Relaxed structures from a DFT study of the step SiMe3(NMe2) → SiMe3* + NMe2* on bare β-Si3N4(0001)

They can include metastable forms, forms that only their symmetry keeps from distorting, and reference structures, such as a clean host or a free molecule. Many lattices were held, and may come from another functional. Learned potentials proposed many of the starting structures, and made any amorphous part.

A slab (5 C, 33 H, 61 N and 46 Si atoms), relaxed in r2SCAN+rVV10 with the first 60 atoms held:
145
Lattice="13.1581 0 0 -6.5791 11.3953 0 0 0 21" pbc="T T F"
H 10.907 0.976 4.75
H 6.859 1.361 4.75
H 1.971 1.461 4.75
H 4.328 4.775 4.75
H 0.28 5.159 4.75
H 8.55 5.26 4.75
H -2.251 8.573 4.75
H 6.859 8.958 4.75
H 1.971 9.058 4.75
H 4.546 1.866 5.11
H -0.657 2.727 5.11
H 9.269 3.005 5.109
H -2.033 5.664 5.11
H 5.922 6.525 5.11
H 2.689 6.803 5.109
H 4.546 9.463 5.11
H -0.657 10.323 5.11
H -3.89 10.602 5.109
N 8.772 0 5.947
Si 10.487 0.212 5.947
Si 7.731 1.379 5.947
Si 1.52 2.207 5.947
N -0.203 2.392 5.947
N 4.609 2.426 5.947
N 8.752 2.779 5.947
N 2.193 3.798 5.947
Si 3.908 4.011 5.947
Si 1.152 5.177 5.947
Si 8.099 6.006 5.947
N -1.97 6.225 5.947
N 6.376 6.191 5.947
N 2.173 6.577 5.947
N -4.386 7.597 5.947
Si -2.672 7.809 5.947
Si 7.731 8.975 5.947
Si 1.52 9.804 5.947
N -0.203 9.989 5.947
N 4.609 10.023 5.947
N -4.406 10.375 5.947
N 4.386 0 7.399
N 10.985 1.02 7.399
N 1.97 1.372 7.399
N 6.783 1.406 7.399
Si 5.059 1.591 7.399
Si -1.152 2.42 7.399
Si 9.251 3.586 7.399
N -2.193 3.799 7.399
N 4.406 4.818 7.399
N 0.203 5.205 7.399
N 8.549 5.171 7.399
Si -1.52 5.389 7.399
Si 5.427 6.218 7.399
Si 2.672 7.384 7.399
N 4.386 7.597 7.399
N -2.173 8.617 7.399
N 1.97 8.969 7.399
N 6.782 9.003 7.399
Si 5.059 9.188 7.399
Si -1.152 10.017 7.399
Si -3.908 11.183 7.399
Si 7.751 1.402 8.814
Si 1.49 2.204 8.819
Si 3.928 3.981 8.821
Si 1.168 5.202 8.813
Si 8.075 6.019 8.81
Si -2.664 7.788 8.82
Si 1.503 9.822 8.813
N 8.788 0.015 8.872
Si 10.522 0.2 8.881
N -0.23 2.353 8.852
N 4.658 2.418 8.863
N 8.741 2.816 8.855
N 2.199 3.8 8.875
N -1.937 6.216 8.857
N 6.35 6.169 8.857
N 2.162 6.618 8.855
N 8.76 7.61 8.879
Si 7.729 9.02 8.859
N -0.221 9.96 8.854
N 4.642 10.006 8.883
N -4.422 10.422 8.866
N 6.816 1.323 10.278
N 2.052 1.439 10.28
N 10.957 3.787 10.321
N 4.355 4.829 10.293
N 0.23 5.128 10.265
N 8.612 5.236 10.266
N -2.24 8.628 10.284
N 6.792 8.967 10.345
N 2.048 9.059 10.279
N -2.18 11.389 10.333
N 11 0.954 10.381
Si 5.09 1.567 10.378
Si -1.165 2.405 10.375
Si 9.246 3.609 10.367
Si -1.499 5.365 10.371
Si 5.424 6.208 10.367
Si 2.637 7.417 10.37
N 4.372 7.58 10.376
Si 5.053 9.159 10.367
Si -1.158 10.001 10.378
Si -3.895 11.191 10.393
Si 7.96 1.462 11.519
Si 1.403 2.399 11.506
Si 3.915 3.774 11.54
Si 1.362 5.253 11.514
Si 7.974 6.173 11.51
Si -2.684 7.565 11.521
Si 1.351 10.012 11.502
N -0.166 2.572 11.713
Si 7.877 9.082 11.702
N 4.665 2.384 11.792
N 8.724 2.848 11.765
N -1.92 6.18 11.782
N 6.385 6.217 11.76
N 2.098 6.649 11.753
N -0.227 9.966 11.775
N -4.425 10.449 11.787
Si 10.561 0.188 11.899
N 4.531 9.93 11.86
N 8.774 0.026 12.002
N 2.249 3.834 12.006
N -4.341 7.598 11.984
H 6.479 8.017 12.689
H 4.369 6.592 13.024
H -0.03 0.345 13.054
H 6.859 9.908 13.179
N 11.115 0.929 13.326
C 6.56 8.875 13.418
Si 4.653 9.072 13.422
C 12.478 0.798 13.806
C 4.083 7.336 13.758
H 3.011 7.273 13.934
H 9.289 1.734 14.023
H -0.26 1.784 14.02
H 10.628 2.886 13.969
C 10.361 1.841 14.171
H 7.114 8.515 14.283
H 2.811 10.213 14.568
H 12.524 0.203 14.731
H 4.604 7.106 14.699
C 3.831 9.938 14.861
H 10.582 1.619 15.224
H 4.298 10.825 15.271
H 3.739 9.191 15.656

A slab (5 C, 33 H, 61 N and 46 Si atoms), relaxed in rev-vdW-DF2 with the first 60 atoms held:
145
Lattice="13.1581 0 0 -6.5791 11.3953 0 0 0 21" pbc="T T F"
H 10.907 0.976 4.75
H 6.859 1.361 4.75
H 1.971 1.461 4.75
H 4.328 4.775 4.75
H 0.28 5.159 4.75
H 8.55 5.26 4.75
H -2.251 8.573 4.75
H 6.859 8.958 4.75
H 1.971 9.058 4.75
H 4.546 1.866 5.11
H -0.657 2.727 5.11
H 9.269 3.005 5.109
H -2.033 5.664 5.11
H 5.922 6.525 5.11
H 2.689 6.803 5.109
H 4.546 9.463 5.11
H -0.657 10.323 5.11
H -3.89 10.602 5.109
N 8.772 0 5.947
Si 10.487 0.212 5.947
Si 7.731 1.379 5.947
Si 1.52 2.207 5.947
N -0.203 2.392 5.947
N 4.609 2.426 5.947
N 8.752 2.779 5.947
N 2.193 3.798 5.947
Si 3.908 4.011 5.947
Si 1.152 5.177 5.947
Si 8.099 6.006 5.947
N -1.97 6.225 5.947
N 6.376 6.191 5.947
N 2.173 6.577 5.947
N -4.386 7.597 5.947
Si -2.672 7.809 5.947
Si 7.731 8.975 5.947
Si 1.52 9.804 5.947
N -0.203 9.989 5.947
N 4.609 10.023 5.947
N -4.406 10.375 5.947
N 4.386 0 7.399
N 10.985 1.02 7.399
N 1.97 1.372 7.399
N 6.783 1.406 7.399
Si 5.059 1.591 7.399
Si -1.152 2.42 7.399
Si 9.251 3.586 7.399
N -2.193 3.799 7.399
N 4.406 4.818 7.399
N 0.203 5.205 7.399
N 8.549 5.171 7.399
Si -1.52 5.389 7.399
Si 5.427 6.218 7.399
Si 2.672 7.384 7.399
N 4.386 7.597 7.399
N -2.173 8.617 7.399
N 1.97 8.969 7.399
N 6.782 9.003 7.399
Si 5.059 9.188 7.399
Si -1.152 10.017 7.399
Si -3.908 11.183 7.399
Si 7.746 1.4 8.83
Si 1.494 2.2 8.836
Si 3.93 3.986 8.838
Si 1.164 5.201 8.828
Si 8.078 6.017 8.825
Si -2.663 7.793 8.836
Si 1.508 9.819 8.829
N 8.791 0.016 8.889
Si 10.528 0.206 8.899
N -0.231 2.35 8.866
N 4.66 2.418 8.877
N 8.74 2.817 8.869
N 2.199 3.8 8.892
N -1.937 6.216 8.87
N 6.349 6.169 8.871
N 2.161 6.619 8.869
N 8.759 7.612 8.896
Si 7.72 9.02 8.876
N -0.22 9.958 8.867
N 4.646 10.006 8.898
N -4.424 10.424 8.881
N 6.814 1.318 10.302
N 2.058 1.438 10.304
N 10.955 3.784 10.339
N 4.354 4.831 10.32
N 0.226 5.124 10.286
N 8.617 5.237 10.289
N -2.24 8.63 10.31
N 2.055 9.061 10.303
N 11.005 0.952 10.415
Si 5.085 1.572 10.4
Si -1.157 2.406 10.4
Si 9.241 3.603 10.39
Si -1.505 5.369 10.393
Si 5.432 6.209 10.393
Si 2.631 7.408 10.396
N 4.37 7.578 10.404
N 6.79 8.964 10.376
Si 5.044 9.165 10.399
Si -1.148 10 10.402
Si -3.897 11.184 10.418
N -2.179 11.387 10.353
Si 1.359 10.003 11.549
Si 7.945 1.465 11.567
Si 1.415 2.384 11.561
Si 3.926 3.784 11.592
Si 1.343 5.248 11.564
Si 7.984 6.159 11.56
Si -2.671 7.574 11.572
Si 7.875 9.084 11.745
N 4.668 2.374 11.841
N -0.166 2.592 11.758
N 8.725 2.857 11.813
N -1.919 6.167 11.83
N 6.382 6.22 11.809
N 2.091 6.654 11.801
N -0.232 9.968 11.825
N -4.424 10.461 11.838
N 4.526 9.927 11.911
Si 10.569 0.197 11.952
N -4.337 7.599 12.04
N 8.776 0.03 12.061
N 2.253 3.834 12.067
H 6.471 8.002 12.736
H -0.006 0.34 13.119
H 4.376 6.559 13.09
H 6.851 9.905 13.259
N 11.133 0.944 13.387
C 6.549 8.862 13.481
Si 4.634 9.055 13.483
C 4.068 7.306 13.825
C 12.499 0.807 13.871
H 10.665 2.924 14.013
H 2.986 7.235 13.988
H -0.229 1.8 14.083
H 9.3 1.781 14.062
C 10.38 1.876 14.221
H 7.107 8.487 14.349
H 2.781 10.225 14.626
H 12.54 0.216 14.81
H 4.585 7.082 14.78
C 3.805 9.936 14.924
H 10.59 1.657 15.286
H 4.29 10.825 15.335
H 3.706 9.187 15.726

A slab (5 C, 33 H, 61 N and 46 Si atoms), relaxed in PBEsol with the first 60 atoms held:
145
Lattice="13.1581 0 0 -6.5791 11.3953 0 0 0 21" pbc="T T F"
H 10.907 0.976 4.75
H 6.859 1.361 4.75
H 1.971 1.461 4.75
H 4.328 4.775 4.75
H 0.28 5.159 4.75
H 8.55 5.26 4.75
H -2.251 8.573 4.75
H 6.859 8.958 4.75
H 1.971 9.058 4.75
H 4.546 1.866 5.11
H -0.657 2.727 5.11
H 9.269 3.005 5.109
H -2.033 5.664 5.11
H 5.922 6.525 5.11
H 2.689 6.803 5.109
H 4.546 9.463 5.11
H -0.657 10.323 5.11
H -3.89 10.602 5.109
N 8.772 0 5.947
Si 10.487 0.212 5.947
Si 7.731 1.379 5.947
Si 1.52 2.207 5.947
N -0.203 2.392 5.947
N 4.609 2.426 5.947
N 8.752 2.779 5.947
N 2.193 3.798 5.947
Si 3.908 4.011 5.947
Si 1.152 5.177 5.947
Si 8.099 6.006 5.947
N -1.97 6.225 5.947
N 6.376 6.191 5.947
N 2.173 6.577 5.947
N -4.386 7.597 5.947
Si -2.672 7.809 5.947
Si 7.731 8.975 5.947
Si 1.52 9.804 5.947
N -0.203 9.989 5.947
N 4.609 10.023 5.947
N -4.406 10.375 5.947
N 4.386 0 7.399
N 10.985 1.02 7.399
N 1.97 1.372 7.399
N 6.783 1.406 7.399
Si 5.059 1.591 7.399
Si -1.152 2.42 7.399
Si 9.251 3.586 7.399
N -2.193 3.799 7.399
N 4.406 4.818 7.399
N 0.203 5.205 7.399
N 8.549 5.171 7.399
Si -1.52 5.389 7.399
Si 5.427 6.218 7.399
Si 2.672 7.384 7.399
N 4.386 7.597 7.399
N -2.173 8.617 7.399
N 1.97 8.969 7.399
N 6.782 9.003 7.399
Si 5.059 9.188 7.399
Si -1.152 10.017 7.399
Si -3.908 11.183 7.399
Si 7.746 1.399 8.824
Si 1.495 2.202 8.831
Si 3.933 3.986 8.834
Si 1.165 5.199 8.822
Si 8.078 6.017 8.819
Si -2.666 7.793 8.83
Si 1.507 9.82 8.823
N 8.789 0.016 8.889
Si 10.525 0.207 8.891
N -0.23 2.351 8.861
N 4.662 2.42 8.872
N 8.739 2.816 8.865
N 2.202 3.801 8.894
N -1.94 6.217 8.864
N 6.35 6.169 8.865
N 2.16 6.617 8.863
N 8.758 7.61 8.895
Si 7.721 9.02 8.874
N -0.219 9.961 8.86
N 4.64 10.008 8.887
N -4.422 10.421 8.874
N 6.811 1.313 10.292
N 2.065 1.435 10.29
N 10.954 3.785 10.334
N 4.364 4.836 10.312
N 0.22 5.119 10.272
N 8.607 5.229 10.282
N -2.237 8.638 10.294
N 2.055 9.055 10.291
N -2.182 11.387 10.349
N 11.004 0.954 10.402
Si 5.081 1.571 10.393
Si -1.157 2.409 10.39
Si 9.242 3.598 10.384
Si -1.509 5.37 10.383
Si 5.432 6.222 10.38
Si 2.63 7.405 10.385
N 4.365 7.581 10.391
N 6.786 8.966 10.358
Si 5.047 9.163 10.375
Si -1.146 10.007 10.391
Si -3.9 11.175 10.412
Si 7.96 1.454 11.536
Si 1.412 2.387 11.53
Si 1.354 5.236 11.531
Si 7.991 6.192 11.525
Si -2.679 7.57 11.537
Si 1.357 10.015 11.517
Si 3.914 3.772 11.559
N -0.167 2.585 11.746
N 4.671 2.377 11.828
N 8.726 2.849 11.802
N -1.916 6.175 11.812
N 6.388 6.271 11.794
N 2.093 6.642 11.784
Si 7.846 9.087 11.757
N -0.228 9.971 11.808
N -4.448 10.467 11.823
Si 10.569 0.191 11.93
N 4.524 9.923 11.881
N -4.329 7.61 12.024
N 8.781 0.026 12.05
N 2.251 3.827 12.053
H 6.404 7.917 12.64
H 0.007 0.307 13.055
H 4.411 6.547 13.053
H 6.711 9.924 13.189
N 11.153 0.923 13.359
C 6.581 8.83 13.356
Si 4.652 9.032 13.427
C 12.516 0.774 13.819
C 4.073 7.3 13.774
H 2.983 7.228 13.889
H -0.198 1.765 14.02
H 9.355 1.868 13.955
H 10.811 2.875 14.1
C 10.423 1.843 14.207
H 7.149 8.492 14.232
H 2.865 10.201 14.631
H 12.57 0.185 14.761
H 4.555 7.089 14.751
C 3.901 9.917 14.895
H 10.529 1.537 15.269
H 4.398 10.814 15.278
H 3.832 9.171 15.706
